Computed values

Task: estimate the r2SCAN meta-GGA result for silver yttrium double molybdate (C2/m).
Answer: effective hole mass along a direction tilted 14° from the normal to the b–c plane 1.0 m_0 and valence-band hole effective mass at an angle of 14° to c 5.5 m_0

Q: What does r2SCAN meta-GGA give for LiMnIO6 (P312)?
A: The hole effective mass m_h* in the (001) plane is 3.2 m_0 and the hole eff. mass (c direction) is 2.3 m_0.

Task: estimate the r²SCAN+U result for La5NiRe3O16 (P-1).
Answer: hole mass 15° off [1−10] 3.7 m_0 and valence-band hole effective mass at an angle of 15° to c 5.2 m_0

Task: estimate the r²SCAN+U result for Ba2TiVO6 (I4/mmm).
Answer: hole effective mass m_h* in the (001) plane 2.5 m_0 and hole eff. mass (c direction) 17 m_0

Task: estimate the r2SCAN meta-GGA result for Ca3SiO4Cl2 (P2_1/c).
Answer: hole mass 2° off [10−1] 4.8 m_0, effective mass of holes in the b direction 5.9 m_0 and hole mass 26° off the a-axis 5.9 m_0

Task: estimate the r²SCAN+rVV10 result for zinc phosphorus triselenide (C2/m).
Answer: effective mass of holes at 3° to the ab-plane normal 4.1 m_0 and effective hole mass at right angles to that direction 0.43 m_0

Q: What does r²SCAN+U give for PbNi(SeO3)2 (Cmc2_1)?
A: The hole eff. mass (c direction) is 6.0 m_0, the effective hole mass parallel to a is 12 m_0 and the effective mass of holes in the b direction is 49 m_0.

Task: estimate the r²SCAN+rVV10 result for In2Se3 (R-3).
Answer: hole effective mass m_h* in the (001) plane 0.51 m_0 and hole eff. mass (c direction) 2.3 m_0

Task: estimate the r²SCAN+rVV10 result for C11H9BrN4S (Pc).
Answer: hole eff. mass (c direction) 4.7 m_0 and m_h* normal to the bc plane 46 m_0

Q: What does r2SCAN meta-GGA give for CaPdScO4 (C2/c)?
A: The effective hole mass along a direction tilted 10° from the normal to the b–c plane is 6.5 m_0, the effective mass of holes in the b direction is 7.8 m_0 and the valence-band hole effective mass at an angle of 10° to c is 9.5 m_0.

Q: What does r2SCAN meta-GGA give for LaSiF7 (P21/c)?
A: The effective mass of holes in the b direction is 7.1 m_0, the hole mass 11° off the a-axis is 17 m_0 and the effective mass of holes at 11° to the ab-plane normal is 25 m_0.

Task: estimate the r²SCAN+U result for LiFe3O4 (P-1).
Answer: effective hole mass m_h parallel to [10−1] 1.6 m_0 and hole mass 4° off [1−10] 24 m_0

Task: estimate the r²SCAN+rVV10 result for Sr2SnAsP (P2_1/m).
Answer: valence-band hole effective mass at an angle of 9° to c 0.56 m_0, effective mass of holes in the b direction 1.4 m_0 and effective hole mass along a direction tilted 9° from the normal to the b–c plane 2.4 m_0

Q: What does r2SCAN meta-GGA give for NaCa3IrO6 (R-3c)?
A: The hole effective mass m_h* in the (001) plane is 3.5 m_0 and the hole eff. mass (c direction) is 8.8 m_0.

Q: What does r2SCAN meta-GGA give for Sr3Ca2(PO4)3F (P1)?
A: The hole mass 12° off the a-axis is 10 m_0, the hole effective mass m_h* at 16° from [010] is 33 m_0 and the effective mass of holes at 10° to the ab-plane normal is 40 m_0.

Q: What does r2SCAN meta-GGA give for Sr2GdCu2GaO7 (Ima2)?
A: The effective mass of holes in the b direction is 0.34 m_0 and the hole eff. mass (c direction) is 0.51 m_0.

Q: What does r2SCAN meta-GGA give for magnesium monosulfide (R3m)?
A: The hole effective mass m_h* in the (001) plane is 3.4 m_0 and the hole eff. mass (c direction) is 0.71 m_0.

Task: estimate the r²SCAN+U result for NiMn(PO4)2 (R3).
Answer: hole effective mass m_h* in the (001) plane 14 m_0 and hole eff. mass (c direction) 31 m_0

Task: estimate the r²SCAN+rVV10 result for Rb3AuS2 (R-3c).
Answer: hole effective mass m_h* in the (001) plane 7.2 m_0 and hole eff. mass (c direction) 9.2 m_0

Task: estimate the r²SCAN+rVV10 result for C7H14Cl2O3 (Pmn21).
Answer: hole eff. mass (c direction) 0.70 m_0

Task: estimate the r²SCAN+rVV10 result for CsLiTiCl6 (P312).
Answer: hole effective mass m_h* in the (001) plane 7.0 m_0 and hole eff. mass (c direction) 41 m_0

Q: What does r2SCAN meta-GGA give for BaMgSiS4 (P2_1/m)?
A: The effective mass of holes in the b direction is 0.46 m_0, the effective hole mass along a direction tilted 2° from the normal to the b–c plane is 6.8 m_0 and the valence-band hole effective mass at an angle of 2° to c is 11 m_0.

Task: estimate the r2SCAN meta-GGA result for Rb3AgGe4 (Pmmn).
Answer: hole eff. mass (c direction) 0.16 m_0 and effective hole mass parallel to a 1.2 m_0

Q: What does r²SCAN+rVV10 give for zirconium phosphite (P-3m1)?
A: The hole effective mass m_h* in the (001) plane is 1.5 m_0 and the hole eff. mass (c direction) is 9.2 m_0.